DFT results

formula; symmetry; theory; V/N [Å3/atom]
RuTeSe; P213; r²SCAN; 20.0